Relaxed structures from a DFT study of Ru on Te's site in free-standing monolayer 2H-MoTe2

They can include metastable forms and reference structures, such as a clean host or a free molecule. Learned potentials proposed many of the starting structures, and made any amorphous part.

A slab (Mo36RuTe71, charge +2, net moment 2 μB), relaxed in HSE06:
108
Lattice="21.0747 0 0 -10.5374 18.2512 0 0 0 20" pbc="T T F"
Te -8.765 17.214 8.14
Te 8.766 17.215 8.141
Te 3.541 2.028 8.163
Te 7.043 2.03 8.245
Te 14.034 2.031 8.249
Te 17.533 2.028 8.166
Te -1.775 5.097 8.152
Te 1.772 5.096 8.151
Te -3.522 8.124 8.246
Te 3.521 8.125 8.241
Te -0.001 2.022 8.326
Te 10.539 2.028 8.285
Te 5.263 5.064 8.286
Te 8.786 5.068 8.257
Te 12.291 5.068 8.26
Te 15.812 5.064 8.291
Te -0.001 8.1 8.294
Te 7.032 8.111 8.257
Te 10.539 8.101 8.267
Te 14.045 8.11 8.263
Te 8.784 11.142 8.255
Te 12.294 11.141 8.257
Te -5.267 11.15 8.275
Te -1.759 11.16 8.261
Te 1.759 11.161 8.259
Te 5.268 11.152 8.27
Te -7.027 14.186 8.267
Te -3.51 14.197 8.257
Te 0 14.199 8.284
Te 3.511 14.198 8.255
Te 7.028 14.187 8.266
Te 10.538 14.194 8.258
Te -5.274 17.249 8.292
Te -1.753 17.238 8.264
Te 1.755 17.239 8.265
Te 5.275 17.25 8.295
Mo 3.412 0.038 10.017
Mo 17.666 0.039 10.02
Mo 5.253 2.983 10.034
Mo 15.824 2.983 10.039
Mo 1.878 3.12 9.965
Mo 19.196 3.122 9.967
Mo 0 5.971 10.01
Mo -3.455 6.095 10.034
Mo 3.456 6.096 10.029
Mo 7.041 6.09 10.048
Mo -1.787 9.131 10.048
Mo 1.788 9.131 10.045
Mo 10.538 12.169 10.047
Mo -8.797 15.267 10.032
Mo 8.799 15.267 10.032
Mo 10.538 18.064 9.961
Mo 7.04 0.029 10.053
Mo 14.036 0.029 10.055
Mo 8.766 3.052 10.058
Mo 12.31 3.052 10.061
Mo 10.537 6.072 10.058
Mo 14.035 6.089 10.054
Mo 5.269 9.111 10.051
Mo 8.786 9.125 10.053
Mo 12.289 9.125 10.056
Mo 15.806 9.11 10.056
Mo -3.51 12.18 10.058
Mo 0.001 12.153 10.057
Mo 3.51 12.18 10.055
Mo 7.04 12.159 10.052
Mo 14.036 12.159 10.055
Mo -5.271 15.195 10.051
Mo -1.774 15.218 10.061
Mo 1.775 15.217 10.06
Mo 5.272 15.195 10.051
Mo 0 18.238 10.062
Ru -0.001 1.995 11.253
Te 3.467 2.03 11.84
Te 10.537 2.031 11.837
Te 17.61 2.029 11.844
Te -1.733 5.037 11.846
Te 1.736 5.037 11.843
Te 5.249 5.06 11.791
Te 15.826 5.059 11.798
Te -3.509 8.102 11.85
Te 0.002 8.066 11.78
Te 3.511 8.102 11.845
Te 7.027 8.108 11.845
Te 10.536 8.104 11.846
Te -5.269 11.15 11.84
Te -1.758 11.149 11.849
Te 1.76 11.149 11.848
Te 5.27 11.149 11.836
Te 8.787 11.148 11.848
Te 12.288 11.148 11.85
Te -7.044 14.206 11.829
Te 0.001 14.196 11.836
Te 7.045 14.205 11.827
Te 10.538 14.206 11.819
Te -5.303 17.264 11.793
Te 5.305 17.263 11.794
Te 7.016 2.034 11.854
Te 14.059 2.034 11.857
Te 8.777 5.072 11.853
Te 12.295 5.072 11.856
Te 14.047 8.108 11.85
Te -3.519 14.2 11.858
Te 3.52 14.199 11.857
Te -1.763 17.242 11.855
Te 1.763 17.241 11.855
Te -8.806 17.276 11.859
Te 8.809 17.275 11.86

A slab (Mo36RuTe71, charge -1, net moment 1 μB), relaxed in r2SCAN+rVV10:
108
Lattice="21.2375 0 0 -10.6187 18.3922 0 0 0 20" pbc="T T F"
Te -1.798 5.269 8.07
Te -8.723 17.266 8.069
Te -0.069 2.004 8.162
Te -3.55 8.241 8.248
Te -7.027 14.263 8.248
Te 3.467 2.043 8.275
Te 7.051 2.048 8.318
Te 10.607 2.048 8.346
Te 14.16 2.049 8.334
Te 17.673 2.039 8.255
Te 1.733 5.046 8.275
Te 5.264 5.083 8.338
Te 8.816 5.098 8.338
Te 12.365 5.101 8.32
Te 15.918 5.112 8.289
Te 3.529 8.148 8.319
Te 0.015 8.208 8.282
Te 7.053 8.152 8.338
Te 10.592 8.16 8.325
Te 14.143 8.177 8.288
Te -5.294 11.249 8.281
Te 5.308 11.228 8.346
Te 8.83 11.224 8.32
Te 12.383 11.226 8.288
Te -1.745 11.272 8.281
Te 1.79 11.254 8.316
Te -3.499 14.31 8.281
Te 0.031 14.323 8.324
Te 3.56 14.316 8.342
Te 7.085 14.305 8.334
Te 10.616 14.296 8.289
Te -5.272 17.367 8.282
Te -1.747 17.381 8.316
Te 1.789 17.383 8.342
Te 5.326 17.381 8.346
Te 8.832 17.353 8.255
Mo -1.804 3.288 9.902
Mo -10.441 18.251 9.901
Mo 1.609 2.972 10.032
Mo -0.055 6.114 10.017
Mo -3.517 6.19 10.015
Mo -8.786 15.317 10.015
Mo -7.121 18.353 10.017
Mo 7.089 0.003 10.099
Mo 10.625 -0.001 10.13
Mo 14.174 0.011 10.138
Mo 17.714 0.01 10.136
Mo 5.242 3.022 10.103
Mo 8.814 3.06 10.13
Mo 12.391 3.072 10.127
Mo 15.964 3.075 10.087
Mo 3.468 6.094 10.103
Mo 7.043 6.11 10.132
Mo 10.599 6.119 10.122
Mo 14.148 6.143 10.085
Mo -5.313 9.209 10.071
Mo -1.777 9.228 10.061
Mo 1.777 9.203 10.099
Mo 5.287 9.169 10.13
Mo 8.829 9.186 10.122
Mo 12.383 9.193 10.093
Mo 10.624 12.248 10.085
Mo -7.07 12.252 10.071
Mo -3.519 12.273 10.079
Mo 0.012 12.268 10.104
Mo 3.542 12.268 10.13
Mo 7.086 12.261 10.127
Mo -5.285 15.305 10.061
Mo -1.758 15.333 10.104
Mo 1.79 15.339 10.132
Mo 5.327 15.336 10.138
Mo 8.875 15.355 10.087
Ru -0.766 1.6 11.141
Te 3.363 1.986 11.842
Te 1.631 4.984 11.842
Te -1.777 5.14 11.838
Te 15.969 5.147 11.84
Te -0.019 8.148 11.836
Te 10.672 14.322 11.84
Te -8.825 17.348 11.838
Te -5.341 17.367 11.836
Te 7.019 2.029 11.908
Te 10.609 2.05 11.915
Te 14.201 2.074 11.908
Te 17.804 2.098 11.913
Te 5.233 5.065 11.898
Te 8.822 5.1 11.923
Te 12.397 5.122 11.906
Te 3.497 8.13 11.908
Te -3.535 8.19 11.852
Te 7.058 8.156 11.923
Te 10.616 8.173 11.901
Te 14.165 8.183 11.878
Te -5.299 11.246 11.866
Te -1.767 11.242 11.881
Te 1.765 11.233 11.907
Te 5.31 11.229 11.915
Te 8.864 11.242 11.906
Te 12.399 11.242 11.878
Te -7.064 14.301 11.852
Te -3.536 14.306 11.881
Te 0.005 14.308 11.904
Te 3.557 14.31 11.928
Te 7.127 14.328 11.908
Te -1.778 17.37 11.907
Te 1.782 17.383 11.928
Te 5.334 17.385 11.931
Te 8.948 17.437 11.914

A slab (Mo36RuTe71, charge -1, net moment 3 μB), relaxed in r2SCAN+rVV10:
108
Lattice="21.2375 0 0 -10.6187 18.3922 0 0 0 20" pbc="T T F"
Te 3.691 1.999 8.095
Te 17.532 1.988 8.08
Te 7.147 2.021 8.25
Te 14.084 2.019 8.249
Te -1.781 5.134 8.236
Te 1.795 5.151 8.225
Te 10.616 2.025 8.286
Te -0.001 2.127 8.294
Te 5.33 5.112 8.293
Te 8.864 5.12 8.288
Te 12.377 5.119 8.287
Te 15.913 5.108 8.293
Te -3.55 8.177 8.311
Te 0.002 8.157 8.329
Te 3.555 8.187 8.309
Te 7.09 8.199 8.313
Te 10.621 8.203 8.326
Te 14.153 8.196 8.315
Te -5.318 11.247 8.341
Te -1.772 11.217 8.328
Te 1.77 11.22 8.325
Te 5.319 11.251 8.339
Te 8.857 11.273 8.331
Te 12.383 11.272 8.331
Te -7.086 14.32 8.31
Te -3.535 14.28 8.31
Te -0.003 14.27 8.321
Te 3.53 14.28 8.308
Te 7.085 14.321 8.307
Te 10.619 14.358 8.346
Te -5.284 17.345 8.293
Te -1.756 17.334 8.282
Te 1.748 17.333 8.28
Te 5.275 17.339 8.288
Te -8.86 17.411 8.26
Te 8.855 17.412 8.261
Mo 19.167 3.017 9.913
Mo 2.054 3.053 9.919
Mo 0 0.075 10.041
Mo 3.553 0.058 10.028
Mo 17.67 0.057 10.023
Mo 5.361 3.004 10.027
Mo 15.876 2.999 10.024
Mo 8.861 3.064 10.075
Mo 12.372 3.064 10.075
Mo -3.528 6.116 10.073
Mo 0.015 6.086 10.087
Mo 3.537 6.127 10.073
Mo 7.105 6.139 10.083
Mo 10.621 6.135 10.094
Mo 14.138 6.134 10.084
Mo -1.778 9.173 10.118
Mo 1.78 9.179 10.117
Mo 5.316 9.194 10.117
Mo 8.848 9.222 10.118
Mo 12.393 9.221 10.119
Mo 15.927 9.188 10.119
Mo 0 12.232 10.122
Mo -7.09 12.292 10.125
Mo -3.531 12.255 10.123
Mo 3.529 12.256 10.121
Mo 7.091 12.295 10.124
Mo 10.62 12.295 10.127
Mo -5.302 15.308 10.098
Mo -1.772 15.312 10.102
Mo 1.767 15.312 10.101
Mo 5.298 15.306 10.096
Mo -8.821 15.402 10.1
Mo 8.818 15.4 10.098
Mo -3.501 18.39 10.067
Mo -0.003 18.365 10.081
Mo 3.494 18.385 10.064
Ru -0.008 2.573 11.128
Te -1.763 4.968 11.838
Te 1.783 4.991 11.85
Te 5.322 5.066 11.829
Te 15.921 5.059 11.828
Te -5.314 17.394 11.836
Te 5.307 17.39 11.834
Te 3.58 2.035 11.861
Te 7.1 2.033 11.865
Te 10.617 2.03 11.868
Te 14.134 2.03 11.862
Te 17.646 2.024 11.866
Te 8.855 5.103 11.881
Te 12.385 5.101 11.882
Te -3.54 8.127 11.903
Te 0.003 8.12 11.891
Te 3.546 8.138 11.902
Te 7.086 8.166 11.902
Te 10.62 8.18 11.897
Te 14.155 8.162 11.902
Te -5.315 11.242 11.907
Te -1.771 11.212 11.917
Te 1.771 11.215 11.917
Te 5.317 11.246 11.906
Te 8.854 11.268 11.919
Te 12.385 11.267 11.92
Te -3.54 14.305 11.907
Te -0.002 14.291 11.897
Te 3.536 14.305 11.905
Te -7.087 14.353 11.91
Te 7.085 14.354 11.909
Te 10.617 14.391 11.882
Te -1.768 17.362 11.885
Te 1.763 17.361 11.885
Te -8.866 17.522 11.858
Te 8.858 17.522 11.852

A slab (Mo36RuTe71, charge -1, net moment 5 μB), relaxed in r2SCAN+rVV10:
108
Lattice="21.2375 0 0 -10.6187 18.3922 0 0 0 20" pbc="T T F"
Te 3.643 2.019 8.136
Te 17.612 1.998 8.132
Te 1.801 5.211 8.136
Te 8.768 17.32 8.134
Te 7.123 2.035 8.248
Te 14.122 2.03 8.245
Te -1.747 5.115 8.213
Te 3.555 8.217 8.248
Te 7.05 14.281 8.245
Te -8.832 17.386 8.212
Te 10.622 2.036 8.275
Te 0.039 2.067 8.303
Te 5.325 5.118 8.269
Te 8.867 5.113 8.265
Te 12.396 5.109 8.27
Te 15.94 5.094 8.277
Te -3.539 8.17 8.268
Te 0.002 8.199 8.268
Te 7.092 8.188 8.265
Te 10.631 8.181 8.284
Te 14.168 8.174 8.28
Te -5.312 11.238 8.292
Te -1.778 11.24 8.278
Te 5.305 11.247 8.275
Te 8.853 11.246 8.27
Te 12.393 11.247 8.28
Te 1.761 11.25 8.265
Te -7.083 14.307 8.268
Te -3.544 14.298 8.278
Te -0.014 14.297 8.28
Te 3.513 14.293 8.258
Te 10.612 14.323 8.277
Te 5.264 17.344 8.259
Te -5.288 17.36 8.268
Te -1.766 17.357 8.266
Te 1.745 17.354 8.258
Mo 19.296 3.027 9.942
Mo 2.023 3.212 9.923
Mo 10.504 18.265 9.943
Mo 3.56 0.044 10.023
Mo 5.339 3.031 10.026
Mo 15.918 3.004 10.027
Mo -3.502 6.119 10.044
Mo 0.051 6.128 10.023
Mo 3.525 6.175 10.026
Mo 5.286 15.295 10.047
Mo 8.792 15.349 10.027
Mo -8.84 15.365 10.044
Mo 3.501 18.388 10.047
Mo 7.074 18.389 10
Mo 7.101 0.001 10.057
Mo 8.859 3.069 10.062
Mo 12.392 3.063 10.062
Mo 7.103 6.145 10.052
Mo 10.63 6.128 10.068
Mo 14.163 6.124 10.064
Mo -5.299 9.184 10.077
Mo -1.777 9.194 10.066
Mo 1.782 9.215 10.057
Mo 5.318 9.203 10.061
Mo 8.852 9.207 10.068
Mo 12.402 9.204 10.075
Mo -7.084 12.275 10.077
Mo -3.538 12.262 10.078
Mo -0.005 12.254 10.072
Mo 3.523 12.266 10.065
Mo 7.079 12.266 10.062
Mo 10.616 12.269 10.064
Mo -5.315 15.321 10.066
Mo -1.779 15.326 10.072
Mo 1.761 15.322 10.065
Mo -0.005 18.376 10.065
Ru 0.158 2.136 11.106
Te 14.16 2.03 11.849
Te 17.71 1.998 11.839
Te 3.542 2.055 11.839
Te -1.705 5.005 11.792
Te 1.782 5.106 11.839
Te 5.304 5.106 11.799
Te 15.959 5.067 11.817
Te 0.009 8.158 11.832
Te 7.068 14.314 11.849
Te 10.599 14.352 11.818
Te -5.32 17.387 11.832
Te 5.304 17.367 11.805
Te 8.818 17.405 11.837
Te -8.906 17.476 11.794
Te 7.086 2.046 11.851
Te 10.622 2.039 11.853
Te 8.853 5.112 11.857
Te 12.4 5.103 11.861
Te -3.523 8.138 11.861
Te 3.545 8.18 11.851
Te 7.084 8.177 11.857
Te 10.625 8.178 11.858
Te 14.169 8.162 11.867
Te -5.313 11.237 11.865
Te -1.772 11.229 11.868
Te 1.767 11.238 11.866
Te 5.307 11.246 11.853
Te 8.85 11.253 11.861
Te 12.384 11.254 11.867
Te -7.103 14.337 11.861
Te -3.55 14.308 11.868
Te -0.007 14.301 11.861
Te 3.529 14.303 11.861
Te -1.773 17.369 11.866
Te 1.762 17.363 11.861

A slab (Mo36RuTe71, charge -1, net moment 1 μB), relaxed in HSE06:
108
Lattice="21.0747 0 0 -10.5374 18.2512 0 0 0 20" pbc="T T F"
Te -1.784 5.229 8.08
Te -8.656 17.133 8.078
Te -0.075 1.985 8.195
Te -6.971 14.153 8.25
Te 3.44 2.027 8.278
Te 6.996 2.033 8.318
Te 10.525 2.033 8.345
Te 14.051 2.032 8.333
Te 17.538 2.024 8.265
Te 1.719 5.007 8.278
Te 5.224 5.044 8.338
Te 8.749 5.06 8.334
Te 12.271 5.063 8.318
Te 15.797 5.074 8.294
Te 0.015 8.146 8.285
Te 3.502 8.085 8.318
Te 7 8.089 8.334
Te 10.512 8.097 8.324
Te 14.035 8.115 8.287
Te -3.522 8.179 8.25
Te 5.267 11.141 8.345
Te 8.763 11.138 8.318
Te 12.289 11.14 8.287
Te -5.252 11.163 8.282
Te -1.731 11.186 8.281
Te 1.777 11.168 8.314
Te -3.471 14.2 8.28
Te 0.031 14.213 8.324
Te 3.533 14.206 8.34
Te 7.03 14.195 8.334
Te 10.536 14.186 8.294
Te -5.231 17.233 8.285
Te -1.733 17.248 8.314
Te 1.775 17.25 8.34
Te 5.284 17.246 8.345
Te 8.766 17.22 8.266
Mo -1.795 3.273 9.912
Mo -10.355 18.102 9.911
Mo 1.607 2.955 10.03
Mo -3.49 6.148 10.014
Mo -0.053 6.07 10.016
Mo -8.714 15.196 10.013
Mo -7.062 18.212 10.015
Mo 7.038 0.004 10.092
Mo 10.543 -0.002 10.121
Mo 14.063 0.01 10.13
Mo 17.569 0.005 10.133
Mo 5.203 2.999 10.096
Mo 8.746 3.039 10.121
Mo 12.295 3.049 10.118
Mo 15.835 3.052 10.083
Mo 3.443 6.048 10.097
Mo 6.992 6.065 10.123
Mo 10.518 6.072 10.113
Mo 14.038 6.098 10.078
Mo -5.273 9.139 10.064
Mo 1.766 9.134 10.092
Mo 5.248 9.097 10.121
Mo 8.761 9.115 10.113
Mo 12.289 9.123 10.084
Mo -1.764 9.16 10.056
Mo -7.016 12.157 10.064
Mo -3.491 12.18 10.072
Mo 0.012 12.174 10.096
Mo 3.514 12.173 10.121
Mo 7.032 12.166 10.119
Mo 10.544 12.151 10.078
Mo -5.242 15.185 10.055
Mo -1.744 15.217 10.096
Mo 1.777 15.221 10.124
Mo 5.284 15.216 10.131
Mo 8.805 15.23 10.083
Ru -0.761 1.586 11.155
Te 3.345 1.97 11.832
Te 1.623 4.952 11.832
Te -1.765 5.114 11.835
Te 15.843 5.111 11.826
Te -3.509 8.132 11.841
Te -0.017 8.091 11.824
Te -7.005 14.189 11.84
Te 10.592 14.208 11.826
Te -8.746 17.207 11.835
Te -5.295 17.233 11.823
Te 6.967 2.014 11.893
Te 10.527 2.034 11.898
Te 14.087 2.057 11.895
Te 17.654 2.087 11.899
Te 5.197 5.028 11.883
Te 8.755 5.062 11.907
Te 12.301 5.083 11.89
Te 3.472 8.068 11.893
Te 7.005 8.094 11.907
Te 10.535 8.111 11.884
Te 14.055 8.121 11.864
Te 1.753 11.148 11.893
Te 5.269 11.141 11.898
Te -5.258 11.16 11.851
Te -1.753 11.158 11.868
Te 8.796 11.154 11.891
Te 12.305 11.154 11.864
Te -3.507 14.196 11.868
Te 0.005 14.198 11.888
Te 3.528 14.199 11.913
Te 7.069 14.214 11.895
Te -1.763 17.237 11.893
Te 1.767 17.249 11.913
Te 5.286 17.248 11.922
Te 8.877 17.29 11.9

A slab (Mo36RuTe71, charge -2), relaxed in r2SCAN+rVV10:
108
Lattice="21.2375 0 0 -10.6187 18.3922 0 0 0 20" pbc="T T F"
Te -1.794 5.277 8.064
Te -8.715 17.265 8.063
Te -0.068 2.004 8.16
Te -3.547 8.251 8.248
Te -7.016 14.26 8.247
Te 3.475 2.041 8.272
Te 7.053 2.046 8.324
Te 14.154 2.039 8.339
Te 17.665 2.026 8.254
Te 1.735 5.055 8.272
Te 5.266 5.084 8.348
Te 8.82 5.099 8.347
Te 12.371 5.099 8.33
Te 15.934 5.101 8.317
Te 0.013 8.209 8.294
Te 3.529 8.15 8.324
Te 7.056 8.154 8.347
Te 10.598 8.162 8.34
Te 14.149 8.175 8.298
Te -5.292 11.25 8.298
Te 8.832 11.229 8.33
Te 12.385 11.231 8.298
Te -1.745 11.274 8.288
Te 1.785 11.253 8.324
Te -3.497 14.309 8.288
Te 0.025 14.32 8.334
Te 3.549 14.31 8.349
Te 7.073 14.304 8.338
Te 10.615 14.314 8.317
Te -5.273 17.364 8.294
Te -1.751 17.378 8.324
Te 1.779 17.376 8.349
Te 8.817 17.352 8.254
Te 10.607 2.046 8.361
Te 5.305 11.228 8.36
Te 5.307 17.369 8.353
Mo -1.812 3.289 9.89
Mo -10.445 18.243 9.888
Mo 1.623 2.981 10.025
Mo -0.052 6.107 10.02
Mo -3.489 6.218 10.018
Mo -8.748 15.328 10.018
Mo -7.126 18.359 10.019
Mo 7.091 0.005 10.107
Mo 14.158 0.001 10.144
Mo 5.245 3.017 10.107
Mo 15.959 3.039 10.095
Mo 8.81 3.061 10.139
Mo 12.395 3.069 10.136
Mo 3.466 6.1 10.107
Mo 7.047 6.112 10.14
Mo 10.603 6.117 10.132
Mo 14.148 6.145 10.094
Mo -5.307 9.204 10.081
Mo -1.785 9.236 10.069
Mo 1.78 9.205 10.107
Mo 5.286 9.165 10.139
Mo 8.829 9.189 10.132
Mo 12.392 9.198 10.103
Mo 10.626 12.246 10.094
Mo -7.072 12.26 10.081
Mo -3.513 12.277 10.089
Mo 0.007 12.266 10.113
Mo 3.531 12.266 10.139
Mo 7.086 12.265 10.136
Mo -5.282 15.294 10.068
Mo -1.762 15.331 10.113
Mo 1.78 15.333 10.141
Mo 5.31 15.326 10.144
Mo 8.842 15.367 10.095
Mo -0.001 18.383 10.139
Mo 7.072 18.388 10.136
Ru -0.788 1.587 11.101
Te 3.357 1.989 11.843
Te 1.631 4.978 11.843
Te -1.77 5.122 11.84
Te 15.987 5.136 11.826
Te -0.022 8.143 11.835
Te 10.671 14.343 11.825
Te -8.838 17.364 11.839
Te -5.347 17.367 11.835
Te 7.017 2.028 11.916
Te 10.608 2.047 11.919
Te 14.197 2.061 11.919
Te 17.809 2.079 11.911
Te 5.231 5.064 11.899
Te 8.824 5.101 11.93
Te 12.403 5.12 11.914
Te 3.495 8.128 11.916
Te -3.529 8.193 11.868
Te 7.059 8.157 11.93
Te 10.621 8.176 11.906
Te 14.171 8.18 11.888
Te -5.298 11.246 11.87
Te -1.767 11.243 11.893
Te 1.76 11.23 11.917
Te 5.308 11.229 11.919
Te 8.865 11.248 11.914
Te 12.4 11.248 11.888
Te -7.058 14.305 11.867
Te -3.536 14.306 11.893
Te -0.001 14.305 11.913
Te 3.547 14.306 11.937
Te 7.114 14.33 11.919
Te -1.783 17.367 11.917
Te 1.774 17.377 11.937
Te 5.321 17.378 11.932
Te 8.935 17.449 11.911

A slab (Mo36RuTe71, charge -2, net moment 2 μB), relaxed in r2SCAN+rVV10:
108
Lattice="21.2375 0 0 -10.6187 18.3922 0 0 0 20" pbc="T T F"
Te 3.716 1.985 8.057
Te 17.513 1.984 8.054
Te -0.003 2.127 8.165
Te 7.146 2.017 8.254
Te 10.615 2.022 8.276
Te 14.084 2.017 8.253
Te -1.78 5.105 8.291
Te 1.775 5.105 8.291
Te 5.317 5.117 8.284
Te 8.857 5.122 8.288
Te 12.375 5.122 8.288
Te 15.915 5.117 8.284
Te -0.003 8.145 8.346
Te -3.541 8.163 8.337
Te 3.536 8.165 8.335
Te 7.08 8.2 8.32
Te 10.616 8.209 8.32
Te 14.153 8.2 8.32
Te -5.319 11.246 8.341
Te -1.772 11.209 8.341
Te 1.766 11.209 8.341
Te 5.313 11.247 8.34
Te 8.853 11.281 8.336
Te 12.379 11.281 8.337
Te -7.097 14.334 8.319
Te -3.534 14.274 8.312
Te -0.003 14.26 8.319
Te 3.527 14.274 8.311
Te 7.09 14.333 8.318
Te 10.616 14.374 8.331
Te -5.269 17.334 8.271
Te -1.75 17.326 8.277
Te 1.743 17.325 8.276
Te 5.263 17.334 8.271
Te -8.868 17.452 8.283
Te 8.86 17.45 8.281
Mo 2.016 2.926 9.916
Mo 19.213 2.926 9.914
Mo 3.609 0.07 10.015
Mo 17.623 0.068 10.014
Mo -0.007 0.191 10.019
Mo 5.355 3.023 10.017
Mo 15.875 3.022 10.016
Mo 8.869 3.062 10.069
Mo 12.362 3.062 10.069
Mo 3.546 6.095 10.088
Mo 7.092 6.133 10.083
Mo 10.616 6.143 10.09
Mo 14.14 6.133 10.083
Mo 17.687 6.093 10.089
Mo -1.767 9.174 10.14
Mo 1.762 9.174 10.139
Mo 5.309 9.195 10.124
Mo 8.848 9.222 10.117
Mo 12.385 9.222 10.118
Mo 15.923 9.194 10.125
Mo -0.003 12.235 10.13
Mo -7.088 12.296 10.125
Mo -3.536 12.253 10.126
Mo 3.53 12.253 10.126
Mo 7.081 12.295 10.125
Mo 10.616 12.318 10.126
Mo -5.296 15.316 10.095
Mo -1.767 15.306 10.1
Mo 1.76 15.306 10.1
Mo 5.29 15.316 10.094
Mo -8.847 15.41 10.099
Mo 8.839 15.41 10.098
Mo -3.499 18.369 10.058
Mo -0.003 18.366 10.076
Mo 3.492 18.369 10.057
Mo -0.003 6.128 10.152
Ru -0.01 3.02 11.093
Te 7.098 2.027 11.844
Te 14.132 2.027 11.844
Te 5.327 5.055 11.845
Te 15.905 5.054 11.845
Te -5.304 17.391 11.841
Te 5.297 17.391 11.84
Te -8.878 17.569 11.824
Te 8.87 17.567 11.825
Te 3.604 2.025 11.86
Te 10.615 2.028 11.866
Te 17.626 2.024 11.858
Te -1.776 4.984 11.912
Te 1.774 4.982 11.908
Te 8.852 5.101 11.873
Te 12.379 5.101 11.873
Te -3.547 8.121 11.905
Te 3.542 8.122 11.905
Te -0.002 8.151 11.946
Te 7.083 8.164 11.899
Te 10.616 8.182 11.898
Te 14.149 8.163 11.9
Te -5.32 11.246 11.912
Te -1.777 11.22 11.926
Te 1.771 11.22 11.926
Te 5.314 11.246 11.912
Te 8.852 11.276 11.913
Te 12.38 11.276 11.913
Te -3.54 14.307 11.903
Te -0.003 14.293 11.902
Te 3.534 14.307 11.903
Te -7.096 14.37 11.898
Te 7.09 14.37 11.898
Te 10.615 14.409 11.893
Te -1.765 17.359 11.879
Te 1.758 17.359 11.879

A slab (Mo36RuTe71, charge -2, net moment 4 μB), relaxed in r2SCAN+rVV10:
108
Lattice="21.2375 0 0 -10.6187 18.3922 0 0 0 20" pbc="T T F"
Te 8.7 17.271 8.092
Te 3.636 2.05 8.198
Te 17.617 1.974 8.164
Te 1.83 5.235 8.15
Te 0.054 2.048 8.311
Te 7.12 2.044 8.298
Te 10.625 2.038 8.316
Te 14.132 2.027 8.289
Te -1.702 5.05 8.309
Te 5.341 5.133 8.297
Te 8.882 5.115 8.31
Te 12.416 5.106 8.318
Te 15.971 5.077 8.325
Te -3.523 8.147 8.313
Te 0.005 8.214 8.28
Te 3.559 8.236 8.278
Te 7.102 8.195 8.301
Te 10.647 8.181 8.325
Te 14.186 8.163 8.333
Te -5.314 11.235 8.337
Te -1.789 11.239 8.321
Te 5.296 11.249 8.299
Te 8.857 11.247 8.302
Te 1.748 11.261 8.293
Te 12.4 11.251 8.326
Te -7.096 14.326 8.313
Te -3.564 14.306 8.327
Te -0.035 14.301 8.312
Te 3.486 14.289 8.281
Te 7.023 14.263 8.267
Te 10.607 14.332 8.306
Te 5.228 17.328 8.273
Te -8.866 17.432 8.29
Te -5.297 17.374 8.297
Te -1.779 17.364 8.309
Te 1.726 17.353 8.291
Mo 10.342 18.253 9.936
Mo 19.335 2.895 9.997
Mo 2.002 3.266 9.953
Mo 8.76 15.343 10.041
Mo 7.044 18.334 10.014
Mo 7.089 0 10.102
Mo 3.598 0.07 10.073
Mo 15.937 2.986 10.071
Mo 5.345 3.062 10.07
Mo 8.867 3.071 10.105
Mo 12.396 3.058 10.105
Mo -3.482 6.103 10.093
Mo 10.647 6.13 10.111
Mo 14.189 6.107 10.113
Mo 0.12 6.175 10.05
Mo 3.546 6.198 10.053
Mo 7.114 6.155 10.087
Mo -5.281 9.18 10.123
Mo -1.766 9.187 10.103
Mo 1.774 9.232 10.083
Mo 5.322 9.217 10.09
Mo 8.863 9.211 10.102
Mo 12.412 9.203 10.118
Mo -7.082 12.286 10.12
Mo -3.548 12.265 10.12
Mo -0.013 12.263 10.105
Mo 3.513 12.269 10.091
Mo 7.069 12.256 10.088
Mo 10.61 12.277 10.097
Mo -5.331 15.346 10.111
Mo -1.789 15.33 10.112
Mo 1.741 15.319 10.096
Mo 5.257 15.284 10.067
Mo -8.861 15.375 10.082
Mo -0.013 18.378 10.105
Mo 3.485 18.373 10.079
Ru 0.287 1.971 11.123
Te -1.631 4.943 11.781
Te 5.313 5.132 11.838
Te 10.575 14.367 11.845
Te 5.282 17.346 11.833
Te -8.973 17.546 11.778
Te 17.716 1.939 11.887
Te 10.625 2.038 11.896
Te 14.168 2.015 11.883
Te 3.53 2.097 11.87
Te 7.083 2.054 11.889
Te 15.993 5.045 11.868
Te 1.81 5.135 11.875
Te 8.861 5.118 11.894
Te 12.416 5.098 11.904
Te -3.501 8.121 11.905
Te 0.023 8.171 11.878
Te 3.546 8.2 11.875
Te 7.089 8.188 11.887
Te 10.633 8.181 11.898
Te 14.185 8.155 11.906
Te -5.314 11.238 11.908
Te -1.775 11.228 11.9
Te 1.761 11.246 11.895
Te 5.299 11.251 11.883
Te 8.847 11.259 11.891
Te 12.381 11.263 11.901
Te -3.566 14.316 11.905
Te -0.02 14.302 11.899
Te 3.512 14.299 11.889
Te 7.047 14.306 11.867
Te -7.123 14.358 11.902
Te -5.325 17.399 11.894
Te -1.782 17.373 11.906
Te 1.751 17.356 11.896
Te 8.761 17.372 11.883
